First-principles data

clean Pt(111), reaction EtOH → C2H5O* + H* (by C-H scission; EtOH = ethanol), 1.07 nm² cell by rev-vdW-DF2//r2SCAN+rVV10 (remark: r2SCAN+rVV10 missed its lab check on barriers; its electronic state is in doubt) => activation energy E<sub>a</sub> referenced to the adsorbed state 0.58 eV, ΔE<sub>TS</sub> (vs. separated reactants) -0.06 eV
perovskite SrTiO3 with 1 Sc for Ti and 1 Nb for Ti in 8 formula units, lowest arrangement found, stress-free, space group P1 by HSE06 on r2SCAN+rVV10 geometries (remark: not checked against measurements; functionals give different space groups) => calculated energy gap 3.32 eV
NiSi (Pnma), diffusion of interstitial B by PBEsol on rescaled r2SCAN geometries (remark: not checked against measurements; a lower path may have been missed) => classical migration barrier in the [100] direction (no zero-point correction) 1.03 eV, migration energy E<sub>m</sub> along [100] including r2SCAN ZPE 1.03 eV
gas-phase reaction Hf(CH3O)3Cp + SiH3OH → Hf(OSiH3)(CH3O)2Cp + CH3OH, second reactant: a molecular model of a lone silanol, in its smallest model; surface modeled: silica by PBE0-D3(BJ)//ωB97X-D3(BJ) (remark: not checked against measurements; the saddle lies below the separated products) => H(TS) − H(separated reactants) at 298 K on the singlet (S = 0) surface -28.4 kJ/mol
amorphous In-Ga-Zn oxide (In:Ga:Zn = 10:1:1), O atom (bonded to 3 In and 1 Ga; 2.86 Å from the defect) at an O vacancy holding one H (charge +1; as H on metal; the missing O was bonded to 4 In; nearest metals In at 2.0 Å, In at 2.3 Å, In at 2.6 Å, In at 2.7 Å and Ga at 3.4 Å) by r²SCAN (remark: such values missed their lab check; a learned potential made the glass) => ¹⁷O quadrupole coupling constant (C_Q) 1.24 MHz, quadrupolar asymmetry 0.67
N<sub>2</sub>O on bare θ-phase TaN(0001) terminating in Ta, coverage 1.12 per nm², intact by vdW-DF2 (remark: the surface is metastable, as it has a lower form; at best metastable, as a reacted form is lower in r2SCAN+rVV10) => shortest adsorbate–surface N–Ta distance 2.12 Å
cubic BAs (F-43m), La on B's site, neutral, La relaxed off the site by r²SCAN (remark: its structure depends on the supercell's size) => La–As distance for the 3 nearest As atoms among the neighbors of La and of its initial site 2.61 Å, La–B distance for the 3 nearest B atoms among the neighbors of La and of its initial site 2.80 Å, lanthanum–arsenic separation for the 4th closest As in the combined coordination environment of La and its unrelaxed site 2.96 Å
gaseous GeH2Me2, name: dimethylgermane by PBE0-D3(BJ)//ωB97X-D3(BJ) (remark: not checked against measurements) => VIE 10.54 eV, AIE 9.52 eV
InGaZnO<sub>4</sub> (amorphous), H atom (of a hydroxyl; nearest O at 0.979 and 1.81 Å; its O has Zn at 1.95 Å (which has 4 O), In at 2.11 Å (6 O), In at 2.41 Å (6 O)) at interstitial H (charge +1; as a hydroxyl; nearest metals Zn at 2.3 Å, Zn at 2.5 Å, In at 2.5 Å, In at 2.6 Å and In at 2.8 Å) by HSE06 on r2SCAN geometries (remark: such values missed their lab check, which had only other elements; a learned potential made the glass) => ²H quadrupole coupling C_Q (eQV_zz/h) 0.249 MHz, quadrupolar asymmetry 0.02
amorphous In-Ga-Zn-O (In:Ga:Zn = 4:1:1), O atom (bonded to 4 In; 2.94 Å from the defect) at an O vacancy holding one H (charge +1; as H on metal; the missing O was bonded to 2 In and 1 Ga; nearest metals In at 2.0 Å, In at 2.2 Å, Ga at 2.9 Å, In at 3.3 Å and In at 3.9 Å) by HSE06 on r2SCAN geometries (remark: such values missed their lab check; a learned potential made the glass; includes a lasting rearrangement of the glass) => ¹⁷O quadrupole coupling constant (C_Q) -2.09 MHz
gaseous Zr(MeCp)Me(OMe), name: methoxo(methyl)(methylcyclopentadienyl)zirconium by ωB97M-V//ωB97X-D3(BJ) (remark: not checked against measurements) => VIE 5.88 eV, AIE 5.76 eV, VEA 0.05 eV, EA_adiab 0.16 eV, vertical electron detachment energy of the anion 0.21 eV
initially bare anatase TiO2(101), after replacing 5.2 O per nm² by 2 Cl each, reaction O(surface) + 2 HCl(g) → 2 Cl(surface) + H2O(g), 1.16 nm² cell by RPBE//r2SCAN+rVV10 (remark: not checked against measurements) => ΔE<sub>r</sub> averaged over coverage from 0 to this value 0.13 eV, avg. reaction energy, initial coverage 3.4 nm⁻², final coverage as stated 0.75 eV
beta-Si3N4 (P63/m), As on N's site, charge -3, spin 1/2, on the N site with 3 Si at a mean 1.74 Å, about C1 symmetry, nucleus: Si with 4 N at 1.71 to 1.75 Å, 5.29 Å from the atom with the most spin by HSE (remark: this charge is never the stable one; the isotropic part lacks core polarization) => ²⁹Si A-tensor principal component of least magnitude -14.3 MHz, middle principal silicon-29 HFC value by magnitude -14.4 MHz, largest-magnitude principal value of the ²⁹Si hyperfine tensor -16.2 MHz
monoclinic (P21/c) HfO2 with Si on 3.12% of the cation sites and uncompensated vacancies on 3.12% of the O sites, stress-free, one quasi-random Hf31SiO62 cell by r²SCAN (remark: not checked against measurements) => smallest of the three pseudocubic lattice parameters 5.129 Å, intermediate edge length of the pseudocubic cell 5.152 Å, pseudocubic long-axis length 5.310 Å
magnesium- and zirconium-codoped wurtzite GaN, with 8.33% and 8.33% of cation sites occupied, respectively, stress-free, one quasi-random Ga40Mg4Zr4N48 cell by r2SCAN+rVV10 => ECN of Ga 4.0, d<sub>mean</sub>(Ga), bond length 1.950 Å, ECN of Mg 4.0, d<sub>mean</sub>(Mg), bond length 2.059 Å, ECN of Zr 4.0, d<sub>mean</sub>(Zr), bond length 2.060 Å
YAG (Y<sub>3</sub>Al<sub>5</sub>O<sub>12</sub>) (Ia-3d), O-site B by r²SCAN (remark: the spin is unsure) => number of unpaired spins in charge state +5 0.0, number of unpaired spins in charge state +3 0.0, number of unpaired spins in charge state +2 1, number of unpaired spins in charge state +1 0.0, number of unpaired spins in charge state 0 1, number of unpaired spins in charge state -1 2
quartz (SiO<sub>2</sub>) (P3<sub>2</sub>21), Si-site Al complexed with the O vacancy, charge 0, spin 1/2, about C1 symmetry, nucleus: O with 1 Si at 1.60 Å and 1 Al at 1.69 Å, 3.93 Å from the atom with the most spin by HSE (remark: this charge is never the stable one) => p-orbital spin population in the atom's PAW sphere 0.010 electrons
amorphous HfO<sub>2</sub> with an unpassivated surface, etch step *Hf + *OH + HBr(g) → *Hf-Br + H2O(g) (HBr turning OH into H2O; once the site has reacted with 1 HBr), 1.19 nm² cell by r2SCAN+rVV10 (remark: one patch of a glass that a learned potential made) => bond distance of the new Hf–Br bond in the final state 2.62 Å
Cu4 cluster on freestanding monolayer MoS<sub>2</sub> with one in 16 top S atoms missing, unreacted with the surface by GGA-PBEsol (remark: the same calculation in r2SCAN+rVV10 missed its lab check; the flat form isn't level) => energy of the heaped or upright form less the flat-lying form -0.58 eV
amorphous indium gallium oxide with an atomic In:Ga ratio of 1:1, nearest metal to an H on metal at interstitial H (charge -1) by r2SCAN ΔSCF (remark: not checked against measurements; a learned potential made the glass; some sites include a lasting rearrangement of the glass; most sites probably have a lower form) => Ga 2p binding energy shift scatter (1σ, 10 sites where the selected atom is Ga) 0.18 eV, In 3d binding energy shift scatter (1σ, 6 sites where the selected atom is In) 0.34 eV
tetragonal (P42/nmc) Hf<sub>0.5</sub>Zr<sub>0.5</sub>O<sub>2</sub> co-doped with Y on 3.12% and Sc on 3.12% of the cation sites, with compensating vacancies on 1.56% of the O sites, stress-free, one quasi-random Hf15Zr15YScO63 cell by r2SCAN+rVV10 => Bader charge of Y (average) 2.26 e, Bader charge of Hf (average) 2.74 e, Bader charge of Zr (average) 2.70 e, Bader charge of Sc (average) 2.11 e, Bader charge of O (average) -1.36 e
polar Pca2₁ Hf<sub>0.5</sub>Zr<sub>0.5</sub>O<sub>2</sub> containing Y on 6.25% of cation sites together with compensating O-site vacancies on 1.56% of O sites, clamped to the polar phase's (111) plane at +1% biaxial strain, in its own lowest orientation, one quasi-random Hf15Zr15Y2O63 cell by r²SCAN (remark: not checked against measurements) => energy relative to the polar orthorhombic Pca2_1 film 0.0 meV per formula unit
reaction Ru(dmbd)(CO)3* → Ru(CH3C(CH)C(CH2)CH3)(CO)3* + H* on Ru(0001) precovered with 0.6 dmbd per nm², 1.59 nm² cell, dmbd: 2,3-dimethylbutadiene by optB88-vdW//rev-vdW-DF2 (remark: the same calculation in rev-vdW-DF2 missed its lab check on clean surfaces' barriers; DFT didn't follow the whole path) => E<sub>a</sub>,app (from the gas-phase reactant) -3.51 eV, change in transition-state energy from the clean surface, with both energies relative to the gas -0.29 eV
one Fe atom on a free-standing trigonal-prismatic (1H) MoS<sub>2</sub> monolayer missing one S atom from its upper face, where it lands from above by r2SCAN+rVV10 => net Bader charge of Fe 0.49 e, μ_Fe (Hirshfeld) 3.33 μ_B, total spin moment of the cell 4 μ_B, minimum Fe–Mo distance 2.56 Å